## 4H-SiC (P63mc), Mg on Si's site next to interstitial O, 4H polytype, charge -1, spin 1/2, on the quasi-cubic site of Si, about Cs symmetry, nucleus: Mg with 1 O at 1.94 Å and 4 C at 2.05 to 2.34 Å, part of the defect, 2.34 Å from the atom with the most spin
HSE06 hybrid DFT results
quadrupole coupling eQVzz/h of ²⁵Mg: 19.1 MHz
field-gradient asymmetry η: 0.11
net spin on the atom (in its Voronoi cell): 0.020 electrons
net s spin on the atom (in its PAW sphere): -0.001 electrons
net p spin on the atom (in its PAW sphere): -0.001 electrons
net d spin on the atom (in its PAW sphere): 0.006 electrons

## monoclinic HfO2, Mg-W pair (Mg_Hf–W_Hf), charge -1, spin 1/2, about C1 symmetry, nucleus: Mg with 7 O at 2.04 to 2.46 Å, part of the defect, 3.19 Å from the atom with the most spin
PBEsol on HSE06 geometries results
quadrupole coupling eQVzz/h of ²⁵Mg: 5.37 MHz
net spin on the atom (in its Voronoi cell): 0.003 electrons

## MgO (Fm-3m), Ag on Mg's site, charge +2, spin 1/2, about D4h symmetry, nucleus: Mg with 6 O at 2.05 to 2.17 Å, 3.03 Å from the atom with the most spin, mean of 8 alike
PBEsol on HSE06 geometries results
remark: the sign means little, as η is near 1
quadrupole coupling eQVzz/h of ²⁵Mg: -1.89 MHz

## HfZrO4 (Pc, No. 7), La-Mg pair (La_Hf–Mg_Hf), polar orthorhombic phase, Hf and Zr in alternate (001) planes, charge 0, spin 1/2, about C1 symmetry, nucleus: Mg with 6 O at 2.00 to 2.27 Å, part of the defect, 3.09 Å from the atom with the most spin
DD-PBE0 on HSE06 geometries results
remark: a lower, rearranged state exists
quadrupole coupling eQVzz/h of ²⁵Mg: 9.37 MHz
net spin on the atom (in its Voronoi cell): 0.001 electrons